Calculations on O at the B position in MnB2 (manganese diboride) in P6/mmm (1 in 16) with PBEsol yield a DOS near EF (about ±0.4 eV) of 0.373 states/eV per atom, a cell spin magnetic moment of 0.010 μB and a largest single-site spin moment (m_max) of 2.102 μB.
With r2SCAN, we obtain for Nb at the Mo position in C15 ZrMo2 (25% Nb) a DOS near EF (about ±0.4 eV) of 0.735 states/eV per atom.
With PBEsol, we obtain for As at the Ge position in Si2CGe in P-4m2 (1 in 8) a DOS near EF (about ±0.4 eV) of 0.174 states/eV per atom.
With PBEsol, we obtain for neutral antisite Ti on the Al sublattice in Ti2AlC MAX phase in P6_3/mmc (32-atom cell) a DOS near EF (about ±0.4 eV) of 0.535 states/eV per atom.
Calculations on Br at the Se position (next to 2 Sn and 1 V) in VSnSe4 in P2/m (25% Br) with r2SCAN+rVV10 (remark: doubtful: it relaxed to a cell whose proportions differ from the given one's by over 8%) yield a DOS near EF (about ±0.4 eV) of 0.256 states/eV per atom, an electron spin polarization in an energy window around EF of 70.88 %, a cell spin magnetic moment of 1.996 μB and a largest single-site spin moment (m_max) of 1.874 μB.
With PBE, we obtain for neutral antisite Bi on the Au sublattice in Au2Bi in Fd-3m (24-atom cell) (remark: doubtful) a DOS near EF (about ±0.4 eV) of 0.368 states/eV per atom.
With PBEsol, we obtain for Ti2NP in R-3m (remark: doubtful: the average over energy may be far from the value at the Fermi level itself, and can even change the other way) a DOS near EF (about ±0.4 eV) of 0.448 states/eV per atom.
With r2SCAN, we obtain for YPdAl in P31m a DOS near EF (about ±0.4 eV) of 0.633 states/eV per atom.
Calculations on vanadium at the Nb position in ordered Ta0.5Nb0.5SeTe in P-6m2 (1 in 4) with PBE yield a DOS near EF (about ±0.4 eV) of 0.679 states/eV per atom, an electron spin polarization in an energy window around EF of -10.33 %, a cell spin magnetic moment of 3.153 μB and a largest single-site spin moment (m_max) of 1.725 μB.
Calculations on Zn at the Al position (next to 8 Al and 4 W) in NbWAl6 in P4/mmm (8.33% Zn) with r2SCAN yield a DOS near EF (about ±0.4 eV) of 0.277 states/eV per atom.
With LAK, we obtain for ZnAl2 in P-3m1 (under -3% of biaxial strain in the (0001) plane ({111} on the underlying cubic axes)) (remark: doubtful) a DOS near EF (about ±0.4 eV) of 0.302 states/eV per atom.
With vdW-DF2, we obtain for Hf3Ti3Cr2N8 in Immm a DOS near EF (about ±0.4 eV) of 0.417 states/eV per atom, an electron spin polarization in an energy window around EF of 3.48 % and a largest single-site spin moment (m_max) of 2.613 μB.
With vdW-DF-C09, we obtain for C at the N position (site 2 of 5) in Ga6N5P in P3m1 (1 in 15) a DOS near EF (about ±0.4 eV) of 0.038 states/eV per atom.
Calculations on PtFeCo3Ni3 in P4mm (under -1.5% of biaxial strain in the (001) plane) with PW91 yield a DOS near EF (about ±0.4 eV) of 1.131 states/eV per atom, an electron spin polarization in an energy window around EF of -53.53 % and a largest single-site spin moment (m_max) of 2.750 μB.
Calculations on neutral interstitial Co in Co2Al5 in P6_3/mmc (28-atom cell) with LDA yield a DOS near EF (about ±0.4 eV) of 0.385 states/eV per atom.
Calculations on TiSeTe in P-3m1 (under +1% of biaxial strain in the (0001) plane (on the ordered crystal's own axes)) with optB88-vdW yield a DOS near EF (about ±0.4 eV) of 0.556 states/eV per atom.
Calculations on Zr at the Ti position in TiTaRu2 in P4/mmm (1 in 8) with r2SCAN yield a DOS near EF (about ±0.4 eV) of 0.954 states/eV per atom.
Calculations on Hg at the Al position in NaCl-type aluminium arsenide (1 in 16) with PBEsol yield a DOS near EF (about ±0.4 eV) of 0.400 states/eV per atom.
Calculations on Sc at the Ti position in TiRuNiAl in P4mm (25% Sc) with RPBE yield a DOS near EF (about ±0.4 eV) of 0.390 states/eV per atom.
Calculations on a neutral La vacancy in La2C3 in I-43d (40-atom cell) with PBE yield a DOS near EF (about ±0.4 eV) of 0.505 states/eV per atom.
With r2SCAN, we obtain for Cd at the Ga position (4-fold site) in SrGa4 in I4/mmm (12.5% Cd) a DOS near EF (about ±0.4 eV) of 0.245 states/eV per atom.
With r2SCAN+SOC, we obtain for Ga at the Ge position in ordered PtGe0.5Si0.5 in Pmc2_1 (1 in 8) a DOS near EF (about ±0.4 eV) of 0.232 states/eV per atom.
With PBEsol, we obtain for a neutral W monovacancy (site 1 of 2) in TaW2Mo2C5 in P3m1 (40-atom cell) a DOS near EF (about ±0.4 eV) of 0.312 states/eV per atom.
Calculations on WZrSb2Cl2 in P-6m2 with TPSS yield a DOS near EF (about ±0.4 eV) of 0.440 states/eV per atom.
Calculations on Cl substituting for O in rutile VO2 in P42/mnm (1 in 16) with LDA yield a DOS near EF (about ±0.4 eV) of 0.672 states/eV per atom.
Calculations on Hg at the Au position in Li2AuCd in Fm-3m (25% Hg) with WC (remark: doubtful) yield a DOS near EF (about ±0.4 eV) of 0.323 states/eV per atom.
With SCAN, we obtain for ordered Hf0.25Zr0.75N in Cmmm a DOS near EF (about ±0.4 eV) of 0.316 states/eV per atom.
With PBEsol, we obtain for ZrMoN2 in P-6 (remark: doubtful) a DOS near EF (about ±0.4 eV) of 0.224 states/eV per atom.
With PBEsol, we obtain for a neutral C monovacancy (next to 2 Ta and 4 Ti) in TiTaC in Imma (24-atom cell) a DOS near EF (about ±0.4 eV) of 0.690 states/eV per atom.
Calculations on Fe at the Ni position in Ru3Ni in P-6m2 (under +1% of biaxial strain in the (0001) plane, 1 in 9) with PBE yield a DOS near EF (about ±0.4 eV) of 1.059 states/eV per atom, an electron spin polarization in an energy window around EF of -4.32 %, a cell spin magnetic moment of 3.439 μB and a largest single-site spin moment (m_max) of 2.615 μB.
With PBEsol, we obtain for CaMg2 in P63/mmc a DOS near EF (about ±0.4 eV) of 0.680 states/eV per atom.
With LDA, we obtain for Sc2PBr3 in P4/mmm a DOS near EF (about ±0.4 eV) of 0.354 states/eV per atom, a polycrystalline shear modulus in the Voigt-Reuss-Hill approximation of 38.73 GPa, a Young's modulus (Voigt–Reuss–Hill average) of 97.50 GPa, a single-crystal elastic constant C11 of 153.3 GPa, a single-crystal elastic constant C12 of 26.23 GPa and a single-crystal elastic constant C13 of 12.90 GPa.